Calculated properties

BH2Cl(ads) → BHCl(ads) + H(ads) on the Rh(211) surface
functional: optB88-vdW//rev-vdW-DF2
remark: not checked against measurements
reaction energy with each species adsorbed separately: -0.31 eV

amorphous HfO2 with 6.7 OH per nm², reaction O-H* + Hf(MeCp)2Me(OMe) → O-Hf(MeCp)2Me* + MeOH (Hf(MeCp)2Me(OMe) = methoxo(methyl)bis(methylcyclopentadienyl)hafnium) at a full inhibitor layer of bis(dimethylamino)dimethylsilane (bound by SiMe2(NMe2)2 + H* → SiC4H12N* + C2H7N; 1.7 per nm²), 1.19 nm² cell, gas at 10 Pa
functional: transition-state theory on HSE06-D3(BJ)//r2SCAN+rVV10
remark: not checked against measurements; a product has no bond to the surface, and might desorb; a surface atom is drawn up, over an unknown barrier; one patch of a glass that a learned potential made; with estimated vibrations
k_B T² d ln k_des/dT for the gaseous product at 250 °C: 0.87 eV
base-10 logarithm of the product desorption rate constant in s⁻¹ at 250 °C: 7.3

As in place of one Si atom 2.7 Å below the Si-terminated hexagonal MoSi2(10-11) surface
functional: rev-vdW-DF2
height h of As above the top atoms of the bare surface: -2.65 angstrom
As off-centering distance: 0.08 angstrom
distance between As and the closest Mo atom: 2.53 angstrom
distance between As and the closest Si atom: 2.65 angstrom
partial charge on As from Bader analysis: -0.47 e
maximum displacement of the host atoms: 0.25 angstrom

Al substituting for Ru at the Σ3 (112)[1-10] symmetric tilt grain boundary in CsCl-type RuAl, 4.59 solute atoms per nm²
functional: LAK + Landauer transport
remark: the same calculation in r2SCAN missed its lab check on pure metals' clean boundaries; the solute changed the boundary's structure; may not be converged
solute contribution to the specific grain boundary resistance: 1.22 fΩ m²
Sharvin-corrected specific resistance: 1.92 fΩ m²
mean electron reflection probability: 72.4 %
G/A (Landauer): 0.3768 ×10¹⁵ S/m²

uncovered (0001) face of ruthenium, band of the Mo-F stretch of F bonded to Mo (one mode per cell) at the reacting site after the step MoF6 → MoF5* + F*, 1.0 nm² per periodic cell
functional: r2SCAN+rVV10
remark: such values missed their lab check in r2SCAN+rVV10; the product may have lower forms
harmonic frequency ω: 680 cm^-1

gas-phase reaction CH3CH2OH + Si(NH2)(OSiH3)3 → NH3 + Si(OSiH3)3(OCH2CH3), second reactant: a molecular model of an amino group on oxide; surface modeled: silicon oxynitride
functional: ωB97M-V//ωB97X-D3(BJ)
remark: not checked against measurements
reaction enthalpy ΔH_r (298 K): -50.2 kJ mol⁻¹
free enthalpy of reaction Δ_rG at 100 °C and 1 bar: -37.0 kJ mol⁻¹
free enthalpy of reaction Δ_rG at 200 °C and 1 bar: -32.5 kJ mol⁻¹
free enthalpy of reaction Δ_rG at 300 °C and 1 bar: -27.8 kJ mol⁻¹
free enthalpy of reaction Δ_rG at 400 °C and 1 bar: -22.9 kJ mol⁻¹

model native oxide of Cu: Cu2O(100), bridging OH coverage 5.6 per nm², reaction Ru(tmm)(CO)3 → Ru(tmm)(CO)2* + CO (Ru(tmm)(CO)3 = tricarbonyl(trimethylenemethane)ruthenium) at a full inhibitor layer of aniline (bound by aniline + OH* → C6H6N* + H2O; 4.2 per nm²), in-plane cell area 1.43 nm²
functional: optB88-vdW//r2SCAN+rVV10
remark: not checked against measurements; from a constrained structure, not a true saddle
E_TS relative to the separated reactants: 3.58 eV
activation energy from the adsorbed state: 4.23 eV
inhibitor-induced shift in transition-state energy (inhibited minus uninhibited surface, each at its best site): 2.92 eV

amorphous Al2O3 film surface with an areal OH density of 7.2/nm², reaction [C4H9O3P]H* + Mo(NtBu)2(NMe2)2 → [C4H9O3P]Mo(NtBu)2(NMe2)* + HNMe2 (Mo(NtBu)2(NMe2)2 = bis(tert-butylimido)bis(dimethylamido)molybdenum) at a full inhibitor layer of butylphosphonic acid (bound by BuPO3H2 + OH* → PC4H10O3* + H2O; 5.4 per nm²), less one molecule per cell,, in-plane cell area 1.11 nm²
functional: r2SCAN+rVV10
remark: not checked against measurements; a chelated product may be lower; one patch of a glass that a learned potential made; the reference layer relaxed to a lower form; the slab has a lower form
ΔE, separated reactants → adsorbed products: -1.57 eV
overall energy change of reaction from isolated reactants to isolated products: -1.22 eV

HfF4(100) surface with one added formula unit of HfF4, reaction HfCl3* + F* + HCl(g) → HfCl4* + HF(g) at the added Hf atom (originally bonded to 6 F), 1.52 nm² slab cell
functional: RPBE//r2SCAN+rVV10
remark: not checked against measurements; a state may be metastable
reaction energy of the ligand uptake step: 0.38 eV

Ga/Ta co-substituted HfO2 (monoclinic, P21/c) with cation fractions of 12.5% and 12.5%, respectively, stress-free, Hf24Ga4Ta4O64 SQS supercell, one configuration
functional: DFT-LDA
remark: not checked against measurements
calculated VBM–CBM gap (counting any defect levels): 3.26 eV

gas-phase reaction of Ir(CH2CHCH2)(CO)3 with SiH2Cl2 giving the oxidative-addition product Ir(CH2CHCH2)(SiH2Cl)Cl(CO)3
functional: transition-state theory with Eckart tunneling on PBE0-D3(BJ)//ωB97X-D3(BJ)
remark: the same calculation in ωB97M-V missed its lab check on rates; may be far slower at low pressure
log₁₀ of the rate coefficient in cm³ molecule⁻¹ s⁻¹ at 100 °C in the high-pressure limit: -31.1
log₁₀ of the rate coefficient in cm³ molecule⁻¹ s⁻¹ at 200 °C in the high-pressure limit: -27.7
log₁₀ of the rate coefficient in cm³ molecule⁻¹ s⁻¹ at 300 °C in the high-pressure limit: -25.5
log₁₀ of the rate coefficient in cm³ molecule⁻¹ s⁻¹ at 400 °C in the high-pressure limit: -23.9

wurtzite zinc oxide, vacancy on the O sublattice (V(O)), N↑ − N↓ equivalent to 0 μB at q = +2 and 1 μB at q = +1
functional: HSE
remark: one charge is never the lowest (negative U); such energies were too low in their lab check
E_abs for electron photoemission to the conduction band from q = +1 (vertical): 1.86 eV
vertical emission energy for radiative hole capture at charge state +1: 0.68 eV

polar orthorhombic HfO2 (space group 29) with cation-site Nd at 6.25% and compensating O vacancies on 1.56% of the O sublattice, fully relaxed, one Hf30Nd2O63 SQS, uniform switching through the tetragonal P4_2/nmc structure
functional: r2SCAN+rVV10
remark: the tetragonal structure is distorted
average displacement of the anions with respect to the cations: 0.533 angstrom
path-averaged effective charge of an anion: -1.94 e

InGaZnO4 (R3m) with Ce on 25% of the In sites (3.1×10²¹ cm⁻³), crystal with Ga and Zn in separate layers, periodic array of neutral dopants, at the undoped r2SCAN lattice, no spin-orbit coupling
functional: r²SCAN
remark: the same calculation in HSE06 missed its lab check; dopant states pin the Fermi level, so the carrier count is an estimate
calculated doping-induced band gap change between the host-like band edges: 0.300 eV

rutile (titanium dioxide), Ca dopant on a Ti site (Ca(Ti))
functional: r2SCAN with HSE06 band edges
remark: a further charge may be stable
most positive stable charge: 0.00 e
lower limit of the stable charge states: -2 e

InGaZnO4 (R3m) with Ti on 11.1% of the In sites (1.4×10²¹ cm⁻³), crystal with Ga and Zn in separate layers, periodic array of neutral dopants, at the undoped r2SCAN lattice, no spin-orbit coupling
functional: r²SCAN
remark: not checked against measurements; its carriers are neither clearly free nor bound
valence-band shift ΔE_v relative to the undoped crystal, aligned at the host cores: 0.009 eV
fraction of spectral weight preserved at the valence band edge: 99 %
titanium character of the valence band edge: 0.1 %
VB edge exchange splitting (minority spin minus majority spin): 0.000 eV
CBM shift upon doping, with host-core alignment: 0.090 eV
retained spectral weight at the conduction band minimum (CBM): 96 %

orthorhombic ScPtZn [#63], r2SCAN-relaxed structure, a < c < b
functional: r²SCAN
ballistic conductance per unit area across the (001) plane: 0.556 ×10¹⁵ S/m²
ballistic conductance per unit area across the (100) plane: 0.667 ×10¹⁵ S/m²
ballistic conductance per unit area across the (010) plane: 0.441 ×10¹⁵ S/m²
ballistic conductance per unit area across the (110) plane: 0.645 ×10¹⁵ S/m²
ballistic conductance per unit area across the (101) plane: 0.620 ×10¹⁵ S/m²
ballistic conductance per unit area across the (011) plane: 0.514 ×10¹⁵ S/m²

hydroxylated m-ZrO2(-111) surface (4.5 bridging OH/nm²), reaction [C4H9S]* + MoCl5 → Cl* + [C4H9S]MoCl4 at a full inhibitor layer of butanethiol (bound by BuSH + OH* → C4H9S* + H2O; 3.0 per nm²), less one molecule per cell,, in-plane cell area 1.33 nm²
functional: rev-vdW-DF2//r2SCAN+rVV10
remark: not checked against measurements; in the adsorbed product the ligand only bridges to the surface
ΔE, separated reactants → adsorbed products: -1.95 eV

hexagonal lanthana [#164], Re dopant on a La site (Re(La)), using elemental reference phases for the atomic chemical potentials
functional: HSE
remark: a hybrid suits this metal reservoir poorly; not checked against measurements
defect formation enthalpy with the Fermi energy at midgap: 6.73 eV
most stable charge state with the Fermi level at midgap: 2 e
formation energy at the VBM for charge state +4: -2.80 eV
formation energy at the VBM for charge state +3: -1.06 eV
formation energy at the VBM for charge state +2: 1.45 eV
formation energy at the VBM for charge state 0: 7.77 eV

gaseous Al(vinyl)⁻, doublet, anion of: vinylaluminium
functional: ωB97X-D3(BJ)
remark: more diffuse functions might bind the anion more; the ion is at best metastable
central atom–ligand distance d(Al–C): 2.002 angstrom

reaction CrOCl3(g) → CrOCl2(g) + Cl(g)
functional: PBE0-D3(BJ)//ωB97X-D3(BJ)
remark: not checked against measurements
BDE at 0 K: 2.15 eV

hydrogen interstitial (H_i) in a-In-Ga-Zn-O with In:Ga:Zn = 1:3:6, 154-atom model no. 1
functional: r²SCAN
remark: a learned potential made the glass; not checked against measurements; the RPA puts such levels lower in energy
+1/-1 charge-state transition level measured downward from the CBM (each charge at its preferred site, non-hydride configurations excluded at -1): -0.55 eV
E_c − E(+1/-1), lowest-energy site for each charge state: -0.41 eV

SiH2 adsorbed on bare W(110), coverage 0.88 per nm², reacted: split into Si (on W) and 2 × H (on W), 2 Si-H bonds opened
functional: r2SCAN+rVV10
remark: this method missed its lab check; other products may be lower
energy change on reactive adsorption of the gas-phase molecule (negative if exothermic): -5.69 eV

an interstitial O2 molecule in amorphous In-Ga-Zn oxide (In:Ga:Zn = 2:1:1), charge -1, as a superoxide ion, with O bonded to Zn at 2.19 Å, In at 2.46 Å, and O bonded to Ga at 2.31 Å, In at 2.47 Å
functional: r²SCAN
remark: a learned potential made the glass
oxygen–oxygen bond length: 1.321 angstrom
largest harmonic vibrational wavenumber with only the defect atoms free to move: 1176 cm^-1
⟨q_Bader⟩ of those O atoms: -0.41 e

gaseous Cu(nacnac)(NH3), name: ammine(N,N'-dimethyl-2,4-pentanediiminato)copper
functional: ωB97X-D3(BJ)
q_Hirshfeld(Cu): 0.28 e
Hirshfeld charge on the N,N'-dimethyl-2,4-pentanediiminato ligand: -0.45 e
stockholder (Hirshfeld) charge on the ammine group: 0.17 e

Mg–In pair (neutral atoms, isolated), lowest-energy state found, with respect to the isolated atoms
functional: scalar-relativistic ωB97M-V
remark: not checked against measurements
pair potential V(r) at r = 0.5 Å: 1126.9 eV
pair potential V(r) at r = 0.6 Å: 645.6 eV
pair potential V(r) at r = 0.7 Å: 397.6 eV
pair potential V(r) at r = 0.8 Å: 257.4 eV
pair potential V(r) at r = 0.9 Å: 164.9 eV
pair potential V(r) at r = 1 Å: 104.3 eV

clean (110) facet of Mo, reaction SiH2(NEt2)2 → SiH(NEt2)2* + H* (SiH2(NEt2)2 = bis(diethylamino)silane) at a full inhibitor layer of aniline (bound by aniline → C6H6N* + ½ H2; 2.6 per nm²), in-plane cell area 1.54 nm²
functional: r2SCAN+rVV10
q_Bader of the reacting Mo atom at the transition state: 0.41 e
q_Bader of the reacting Si atom at the transition state: 2.27 e
q_Bader of the reacting H atom at the transition state: -0.33 e

hexagonal boron nitride, Au dopant on a B site (Au(B)), using elemental reference phases for the atomic chemical potentials
functional: r2SCAN+rVV10 with HSE06 band edges
remark: not converged with the cell's size; not checked against measurements
defect formation enthalpy with the Fermi energy at midgap: 10.12 eV
most stable charge state with the Fermi level at midgap: 0.00 e

As2Se3 [C2/m], Mo on As's site, on the 4i site with 6 Se neighbours at a mean 2.68 Å
functional: DD-RSH-CAM
remark: this method missed its lab check on levels
ZPL (e⁻ capture at q = +1): 0.77 eV
Franck–Condon shift for electron capture at charge +1: 0.14 eV
PL peak position for radiative electron capture by the +1 charge state: 0.64 eV
luminescence band width at 300 K for capture of an electron by the defect with charge +1: 0.20 eV

orthorhombic Zr3NiO [#63], r2SCAN-relaxed structure, a < c < b
functional: GGA-PBEsol
ballistic conductance per unit area across the (111) plane: 0.542 ×10¹⁵ S/m²

butanal adsorbed on amorphous SiO2 with 4.1 OH per nm², coverage 0.69 per nm², reacted: its O on 1 Si, 1 of its C on 1 O, inserted into a surface bond, and in the surface 1 Si-O bond opened
functional: HSE06-D3//r2SCAN+rVV10
remark: the same calculation in r2SCAN+rVV10 missed its lab check; one small patch, and a learned potential made the glass; the surface is metastable, as it has a lower form; other products may be lower
energy change on reactive adsorption of the gas-phase molecule (negative if exothermic): -1.59 eV

a-Si3N4 with 4.3 NH2/nm² and 4.3 NH/nm², reaction [C2H3O2]* + Mo(PhEt)2 → [C2H3O2]Mo(PhEt)* + PhEt (Mo(PhEt)2 = bis(ethylbenzene)molybdenum) at a full inhibitor layer of acetic acid (bound by AcOH + NH2* → C2H3O2* + NH3; 4.3 per nm²), in-plane cell area 1.16 nm²
functional: HSE06-D3(BJ)//r2SCAN+rVV10
remark: not checked against measurements; from a constrained structure, not a true saddle; its edge-sharing tetrahedra may be unusually reactive; one patch of a glass that a learned potential made; the slab has a lower form; the top may be a constrained point on the way into the layer
E_TS relative to the separated reactants: 1.65 eV